First-principles data

Compound, System, Method, Remark, Result
amorphous GaZnO_x (Ga/Zn = 5/1), "O atom (bonded to 3 Ga; 3.19 Å from the defect) at an O vacancy (charge 0; the missing O was bonded to 2 Ga and 1 Zn; nearest metals Ga at 1.6 Å, Ga at 1.7 Å, Zn at 2.6 Å, Ga at 3.0 Å and Ga at 3.3 Å)", LAK on r2SCAN geometries, such values missed their lab check; a learned potential made the glass, ¹⁷O quadrupolar coupling constant C_Q 5.27 MHz
amorphous In-Ga oxide (In:Ga = 2:1), "O atom (bonded to 2 In and 1 Ga; 3.63 Å from the defect) at an O vacancy holding two H (charge 0; as two H on metals; the missing O was bonded to 1 In and 2 Ga; nearest metals Ga at 1.9 Å, Ga at 2.0 Å, In at 2.5 Å, In at 3.1 Å and In at 3.3 Å)", LAK on r2SCAN geometries, such values missed their lab check; a learned potential made the glass, ¹⁷O quadrupolar coupling constant C_Q 5.38 MHz
amorphous In-Ga-Zn oxide (In:Ga:Zn = 1:1:2), "O atom (neighbours Ga at 1.82 Å (which has 4 O), Ga at 1.91 Å (4 O), Zn at 1.99 Å (4 O); 3.55 Å from the defect) at interstitial H (charge -1; as H on metal; nearest metals Ga at 1.7 Å, In at 1.9 Å, Zn at 2.8 Å, Zn at 2.9 Å and Zn at 3.2 Å)", HSE06 on r2SCAN geometries, such values missed their lab check; a learned potential made the glass; usually not the lowest form at this charge, ¹⁷O quadrupolar coupling constant C_Q 4.83 MHz; asymmetry parameter η of the electric field gradient tensor 0.56
amorphous InZnO_x (In/Zn = 1/1), "O atom (bonded to 2 In and 2 Zn; 3.90 Å from the defect) at interstitial H (charge -1; as a hydroxyl; nearest metals In at 2.6 Å, Zn at 2.6 Å, In at 2.6 Å, In at 2.9 Å and Zn at 2.9 Å)", LAK on r2SCAN geometries, "such values missed their lab check; a learned potential made the glass; metals trap two of the electrons, and in HSE06 such forms are almost never as stable as charge +1; includes a lasting rearrangement of the glass; the sign means little, as η is near 1", ¹⁷O quadrupolar coupling constant C_Q -3.07 MHz
amorphous InZnO_x (In/Zn = 5/1), "O atom (bonded to 4 In; 3.92 Å from the defect) at an O vacancy holding two H (charge +2; as one H on metal and a hydroxyl; the missing O was bonded to 2 In and 1 Zn; nearest metals Zn at 1.9 Å, In at 2.3 Å, In at 2.5 Å, Zn at 2.7 Å and In at 3.4 Å)", HSE06 on r2SCAN geometries, such values missed their lab check; a learned potential made the glass, ¹⁷O quadrupolar coupling constant C_Q -1.93 MHz
a-InGaZnO (In:Ga:Zn = 1:4:1), "O atom (of a hydroxyl; neighbours Ga at 2.00 Å (which has 5 O), Zn at 2.00 Å (4 O), Zn at 2.12 Å (4 O); H at 0.981 Å; 0.98 Å from the defect) at interstitial H (charge -1; as a hydroxyl; nearest metals Zn at 2.4 Å, Ga at 2.5 Å, Zn at 2.6 Å, Ga at 2.6 Å and In at 3.1 Å)", LAK on r2SCAN geometries, "such values missed their lab check; a learned potential made the glass; metals trap two of the electrons, and in HSE06 such forms are almost never as stable as charge +1; includes a lasting rearrangement of the glass", ¹⁷O quadrupolar coupling constant C_Q -4.77 MHz; asymmetry parameter η of the electric field gradient tensor 0.44
amorphous GaZnO_x (Ga/Zn = 2/1), "O atom (bonded to 2 Ga and 1 Zn; 2.68 Å from the defect) at an O vacancy holding one H (charge -1; as H on metal; the missing O was bonded to 3 Ga; nearest metals Ga at 1.5 Å, Ga at 2.0 Å, Zn at 2.7 Å, Ga at 2.8 Å and Zn at 3.4 Å)", LAK on r2SCAN geometries, such values missed their lab check; a learned potential made the glass; metals trap two of the electrons, ¹⁷O quadrupolar coupling constant C_Q 4.71 MHz
amorphous GaZnO_x (Ga/Zn = 1/1), "O atom (of a hydroxyl; neighbours Ga at 1.93 Å (which has 5 O), Zn at 1.98 Å (4 O), Zn at 2.31 Å (5 O); H at 0.972 Å; 0.97 Å from the defect) at interstitial H (charge -1; as a hydroxyl; nearest metals Zn at 2.4 Å, Ga at 2.4 Å, Zn at 2.4 Å, Zn at 2.6 Å and Ga at 3.2 Å)", LAK on r2SCAN geometries, such values missed their lab check; a learned potential made the glass; metals trap two of the electrons; includes a lasting rearrangement of the glass, ¹⁷O quadrupolar coupling constant C_Q -6.90 MHz; asymmetry parameter η of the electric field gradient tensor 0.26
amorphous InZnO_x (In/Zn = 1/5), "O atom (bonded to 1 In and 3 Zn; 3.08 Å from the defect) at an O vacancy (charge +2; the missing O was bonded to 4 Zn; nearest metals Zn at 2.1 Å, Zn at 2.4 Å, Zn at 2.5 Å, Zn at 3.1 Å and Zn at 3.2 Å)", HSE06 on r2SCAN geometries, such values missed their lab check; a learned potential made the glass; includes a lasting rearrangement of the glass, ¹⁷O quadrupolar coupling constant C_Q 4.26 MHz
a-InGaZnO (In:Ga:Zn = 4:2:3), "O atom (bonded to 1 In, 1 Ga and 1 Zn; 3.02 Å from the defect) at interstitial H (charge -1; as H on metal; nearest metals Zn at 1.6 Å, In at 2.0 Å, Zn at 2.7 Å, Zn at 2.8 Å and Zn at 3.1 Å)", r2SCAN, such values missed their lab check; a learned potential made the glass; usually not the lowest form at this charge; includes a lasting rearrangement of the glass, ¹⁷O quadrupolar coupling constant C_Q 5.25 MHz; asymmetry parameter η of the electric field gradient tensor 0.85
a-InGaZnO (In:Ga:Zn = 2:3:1), "O atom (bonded to 1 In, 1 Ga and 2 Zn at 1.86 to 2.29 Å), defect-free, quenched sample 5", r2SCAN, such values missed their lab check; a learned potential made the glass, ¹⁷O quadrupolar coupling constant C_Q 1.98 MHz; asymmetry parameter η of the electric field gradient tensor 0.83
amorphous InGaO_x (In/Ga = 1/2), "O atom (bonded to 1 In and 2 Ga; 3.17 Å from the defect) at an O vacancy (charge 0; the missing O was bonded to 3 Ga; nearest metals Ga at 1.5 Å, In at 2.2 Å, Ga at 2.8 Å, Ga at 2.9 Å and Ga at 3.4 Å)", HSE06 on r2SCAN geometries, such values missed their lab check; a learned potential made the glass, ¹⁷O quadrupolar coupling constant C_Q 4.53 MHz
a-InGaZnO (In:Ga:Zn = 1:3:6), "O atom (bonded to 1 Ga and 2 Zn; 3.67 Å from the defect) at an O vacancy holding one H (charge -1; as H on metal; the missing O was bonded to 2 Ga and 2 Zn; nearest metals Zn at 1.8 Å, Zn at 2.2 Å, Ga at 2.7 Å, Ga at 3.1 Å and Ga at 3.4 Å)", HSE06 on r2SCAN geometries, "such values missed their lab check; a learned potential made the glass; it may ionize in a larger cell; metals trap two of the electrons, and in HSE06 such forms are almost never as stable as charge +1", ¹⁷O quadrupolar coupling constant C_Q 4.63 MHz
amorphous In-Ga-Zn oxide (In:Ga:Zn = 2:1:2), "O atom (bonded to 2 In and 2 Zn; 2.80 Å from the defect) at an O vacancy (charge +2; the missing O was bonded to 2 In, 1 Ga and 1 Zn; nearest metals Ga at 2.1 Å, Zn at 2.4 Å, In at 2.4 Å, In at 2.7 Å and Ga at 3.0 Å)", HSE06 on r2SCAN geometries, such values missed their lab check; a learned potential made the glass; includes a lasting rearrangement of the glass, ¹⁷O quadrupolar coupling constant C_Q -2.25 MHz
amorphous InZnO_x (In/Zn = 2/1), "O atom (bonded to 2 In and 2 Zn at 1.97 to 2.24 Å), defect-free, quenched sample 3", r2SCAN, "such values missed their lab check; a learned potential made the glass; the sign means little, as η is near 1", ¹⁷O quadrupolar coupling constant C_Q 1.78 MHz; asymmetry parameter η of the electric field gradient tensor 0.97
amorphous Ga-Zn oxide (Ga:Zn = 1:2), "O atom (bonded to 1 Ga and 3 Zn; to 1 Ga and 2 Zn without the defect; 2.71 Å from the defect) at an O vacancy (charge 0; the missing O was bonded to 4 Zn; nearest metals Zn at 1.5 Å, Zn at 1.6 Å, Zn at 1.9 Å, Zn at 2.2 Å and Zn at 3.1 Å)", LAK on r2SCAN geometries, such values missed their lab check; a learned potential made the glass, ¹⁷O quadrupolar coupling constant C_Q -3.22 MHz
am-Ga2O3, "O atom (bonded to 3 Ga at 1.84 to 1.94 Å) (the 3rd highest in coupling of 3 such), defect-free, quenched sample 5", r2SCAN, such values missed their lab check; a learned potential made the glass, ¹⁷O quadrupolar coupling constant C_Q -4.79 MHz; asymmetry parameter η of the electric field gradient tensor 0.79
a-InGaZnO (In:Ga:Zn = 5:1:6), "O atom (bonded to 2 In and 2 Zn; 3.75 Å from the defect) at interstitial H (charge -1; as a hydroxyl; nearest metals Ga at 2.4 Å, In at 2.5 Å, Ga at 2.5 Å, Zn at 2.6 Å and Zn at 2.6 Å)", r2SCAN, "such values missed their lab check; a learned potential made the glass; it may ionize in a larger cell; metals trap two of the electrons, and in HSE06 such forms are almost never as stable as charge +1; includes a lasting rearrangement of the glass", ¹⁷O quadrupolar coupling constant C_Q 3.67 MHz; asymmetry parameter η of the electric field gradient tensor 0.22
a-InGaZnO (In:Ga:Zn = 2:1:1), "O atom (bonded to 1 In, 1 Ga and 1 Zn; 2.73 Å from the defect) at an O vacancy with one H 2.9 Å away (charge -1; as H on metal; the missing O was bonded to 2 In, 1 Ga and 1 Zn; the metals nearest to the vacant site are Ga at 1.6 Å, In at 1.9 Å, Zn at 2.3 Å, In at 2.3 Å and Zn at 3.0 Å)", r2SCAN, "such values missed their lab check; a learned potential made the glass; it may ionize in a larger cell; metals trap two of the electrons, and in HSE06 such forms are almost never as stable as charge +1", ¹⁷O quadrupolar coupling constant C_Q 5.13 MHz; asymmetry parameter η of the electric field gradient tensor 0.58
amorphous InGaO_x (In/Ga = 3/1), "O atom (bonded to 2 In and 1 Ga; 3.95 Å from the defect) at an O vacancy (charge 0; the missing O was bonded to 3 In; nearest metals In at 1.6 Å, In at 1.8 Å, In at 2.3 Å, Ga at 3.6 Å and In at 3.8 Å)", r2SCAN, such values missed their lab check; a learned potential made the glass, ¹⁷O quadrupolar coupling constant C_Q 5.63 MHz; asymmetry parameter η of the electric field gradient tensor 0.52
amorphous In-Zn oxide (In:Zn = 1:3), "O atom (bonded to 2 In and 2 Zn; 3.27 Å from the defect) at interstitial H (charge -1; as a hydroxyl; nearest metals Zn at 2.3 Å, Zn at 2.4 Å, Zn at 2.5 Å, Zn at 2.5 Å and Zn at 2.5 Å)", LAK on r2SCAN geometries, "such values missed their lab check; a learned potential made the glass; it may ionize in a larger cell; metals trap two of the electrons, and in HSE06 such forms are almost never as stable as charge +1", ¹⁷O quadrupolar coupling constant C_Q 1.99 MHz
amorphous In-Ga-Zn oxide (In:Ga:Zn = 5:1:3), "O atom (bonded to 3 In and 1 Ga; 3.31 Å from the defect) at interstitial H (charge -1; as H on metal; nearest metals Zn at 1.7 Å, Zn at 1.9 Å, In at 2.3 Å, Ga at 2.4 Å and Zn at 3.1 Å)", LAK on r2SCAN geometries, such values missed their lab check; a learned potential made the glass; usually not the lowest form at this charge, ¹⁷O quadrupolar coupling constant C_Q 4.50 MHz
"a-InGaZnO4 (low density, 5.53 g/cc)", "O atom (bonded to 2 Ga and 2 Zn; 3.04 Å from the defect) at interstitial H (charge +1; as a hydroxyl; nearest metals Zn at 2.4 Å, Ga at 2.7 Å, Zn at 2.8 Å, Ga at 2.8 Å and Zn at 2.9 Å)", HSE06 on r2SCAN geometries, such values missed their lab check; a learned potential made the glass, ¹⁷O quadrupolar coupling constant C_Q -4.26 MHz
amorphous In-Ga oxide (In:Ga = 1:5), "O atom (bonded to 3 Ga; 2.77 Å from the defect) at an O vacancy holding two H (charge 0; as two H on metals; the missing O was bonded to 3 Ga; nearest metals Ga at 1.9 Å, Ga at 2.0 Å, Ga at 2.1 Å, Ga at 3.7 Å and Ga at 3.9 Å)", HSE06 on r2SCAN geometries, such values missed their lab check; a learned potential made the glass, ¹⁷O quadrupolar coupling constant C_Q 7.27 MHz
a-InGaZnO (In:Ga:Zn = 2:1:3), "O atom (bonded to 2 Ga and 1 Zn; to 1 In, 2 Ga and 1 Zn without the defect; 3.91 Å from the defect) at interstitial H (charge -1; as a hydroxyl; nearest metals Zn at 2.6 Å, Zn at 2.6 Å, In at 2.6 Å, In at 2.8 Å and In at 2.8 Å)", LAK on r2SCAN geometries, "such values missed their lab check; a learned potential made the glass; it may ionize in a larger cell; metals trap two of the electrons, and in HSE06 such forms are almost never as stable as charge +1; includes a lasting rearrangement of the glass", ¹⁷O quadrupolar coupling constant C_Q 3.93 MHz
amorphous In-Ga oxide (In:Ga = 1:1), "O atom (bonded to 2 In and 1 Ga at 1.81 to 2.17 Å) (the lower in coupling of 2 such), defect-free, quenched sample 7", r2SCAN, such values missed their lab check; a learned potential made the glass, ¹⁷O quadrupolar coupling constant C_Q 4.39 MHz; asymmetry parameter η of the electric field gradient tensor 0.60
a-InGaZnO (In:Ga:Zn = 1:1:4), "O atom (neighbours Ga at 1.86 Å (which has 4 O), Zn at 1.93 Å (4 O), In at 2.13 Å (3 O); 2.64 Å from the defect) at an O vacancy (charge 0; the missing O was bonded to 1 In and 2 Zn; nearest metals Zn at 1.6 Å, Zn at 1.7 Å, In at 1.8 Å, Zn at 2.8 Å and In at 3.0 Å)", LAK on r2SCAN geometries, such values missed their lab check; a learned potential made the glass, ¹⁷O quadrupolar coupling constant C_Q 3.91 MHz; asymmetry parameter η of the electric field gradient tensor 0.75
am-In2O3, "O atom (bonded to 3 In; 2.99 Å from the defect) at interstitial H (charge -1; as H on metal; nearest metals In at 1.7 Å, In at 3.1 Å, In at 3.1 Å, In at 3.2 Å and In at 3.5 Å)", LAK on r2SCAN geometries, such values missed their lab check; a learned potential made the glass; usually not the lowest form at this charge; includes a lasting rearrangement of the glass, ¹⁷O quadrupolar coupling constant C_Q 5.31 MHz
a-InGaZnO (In:Ga:Zn = 4:1:1), "O atom (neighbours In at 2.05 Å (which has 5 O), In at 2.10 Å (6 O), In at 2.11 Å (5 O); 2.69 Å from the defect) at interstitial H (charge -1; as H on metal; nearest metals In at 1.8 Å, In at 2.1 Å, Zn at 3.0 Å, In at 3.1 Å and In at 3.4 Å)", r2SCAN, such values missed their lab check; a learned potential made the glass; usually not the lowest form at this charge, ¹⁷O quadrupolar coupling constant C_Q 5.15 MHz; asymmetry parameter η of the electric field gradient tensor 0.71
amorphous GaZnO_x (Ga/Zn = 1/5), "O atom (bonded to 4 Zn; 3.82 Å from the defect) at interstitial H (charge +1; as a hydroxyl; nearest metals Zn at 2.3 Å, Zn at 2.5 Å, Zn at 2.5 Å, Zn at 2.6 Å and Zn at 2.7 Å)", HSE06 on r2SCAN geometries, "such values missed their lab check; a learned potential made the glass; the sign means little, as η is near 1", ¹⁷O quadrupolar coupling constant C_Q -2.04 MHz
amorphous InZnO_x (In/Zn = 1/2), "O atom (bonded to 1 In and 3 Zn at 1.95 to 2.18 Å), defect-free, quenched sample 5", HSE06 on r2SCAN geometries, such values missed their lab check; a learned potential made the glass, ¹⁷O quadrupolar coupling constant C_Q 1.99 MHz
a-InGaZnO (In:Ga:Zn = 3:1:1), "O atom (bonded to 3 In and 1 Ga; to 3 In without the defect; 3.43 Å from the defect) at interstitial H (charge -1; as a hydroxyl; nearest metals Zn at 2.4 Å, Zn at 2.7 Å, In at 2.7 Å, In at 2.9 Å and In at 2.9 Å)", r2SCAN, "such values missed their lab check; a learned potential made the glass; metals trap two of the electrons, and in HSE06 such forms are almost never as stable as charge +1; includes a lasting rearrangement of the glass", ¹⁷O quadrupolar coupling constant C_Q 2.93 MHz; asymmetry parameter η of the electric field gradient tensor 0.53